Simulation summary

Formula; Symmetry; System; Functional; Remark; Result; experiment
Ti2SiGe3; C222_1; -; revPBE; -; density of states within about 0.4 eV of the Fermi level 0.362 states/eV per atom; -
wurtzite magnesium telluride; -; (0001)-plane biaxial strain: -1.2%; HSEsol; -; computed band gap 3.18 eV; unstrained MgTe (β, wurtzite, P63mc): band gap 3.49 eV (direct)
zinc telluride; F-43m; (001)-plane biaxial strain: +1.5%; DFT-PBE; doubtful; static dielectric constant 12.5; unstrained ZnTe (zincblende, F-43m): static permittivity 10.1 (single crystal)
PbSiCSn; P3m1; -; SevenNet-l3i5 (machine-learned potential); -; "elastic constant C11 66.07 GPa; elastic constant C12 38.39 GPa; elastic constant C13 25.60 GPa; elastic constant C33 111.7 GPa; elastic constant C44 -11.76 GPa"; -
Sr3PCl3; Pm-3m; -; GW (G0W0 from PBE); -; computed band gap 2.86 eV; -
NiMoAl10; P312; -1.5% biaxial strain in the (0001) plane; PET-MAD-S 1.6 (machine-learned potential); -; "energy relative to the unstrained cell 5.276 meV/atom; mean in-plane stress, positive in tension -4.141 GPa"; -
Na4V7NiO16; Pm; -; PBE+U; -; "lattice constant a 9.117 Å; lattice constant b 3.024 Å; lattice constant c 10.79 Å; β of the conventional cell 90.40 °"; -
Cs3TaNb2O9; P4mm; -; MACE-MPA-0+D3(BJ) (machine-learned potential); -; volume 18.7 Å³ per atom; -
ZnTaSbO6; F-43m; -; SevenNet-0+D3(BJ) (machine-learned potential); -; lowest optical phonon at the zone centre (negative if imaginary) -278.5 cm⁻¹; -
Ca2ZrSnO6; P4/mmm; -; DFT-PBEsol; -; volume 13.4 Å³ per atom; -
cubic barium stannate; -; uniaxial strain ∥ [001]: -0.5%; GLLB-SC; doubtful; hole mass (harmonic mean over directions) 1.205 m_e; -
GdLiAl3; I4mm; -; MACE-MPA-0 (machine-learned potential); -; bulk modulus 63 GPa; -